First-principles data

r²SCAN gives the C–vacancy pair (C_Si–V_Si) in diamond cubic silicon (charge -2, C1 but nearly Cs symmetry, atom: the defect's C, with 3 Si as neighbours) (remark: the ground state's spin is unsure) an Einstein frequency along the stiffest axis (all other atoms fixed) of 714 1/cm, a single-atom vibrational frequency along the axis of intermediate stiffness with all other atoms frozen of 709 1/cm and a lowest vibrational wavenumber from the single-atom partial Hessian (all other atoms frozen) of 321 1/cm. HSE06 at r2SCAN's lattice predicts that Hf on Si's site next to interstitial O in alpha-quartz SiO2 (space group P3221) (charge -1, C1 symmetry, atom: the defect's O, with 1 Si, 1 Hf and 1 O as neighbours) has an Einstein frequency along the stiffest axis (all other atoms fixed) of 567 1/cm. PBEsol at r2SCAN's lattice predicts that a N–vacancy defect pair (N_C–V_C) in 4H-silicon carbide (4H polytype, charge -1, Cs symmetry, atom: the defect's N, with 3 Si as neighbours) has an Einstein frequency along the stiffest axis (all other atoms fixed) of 698 1/cm.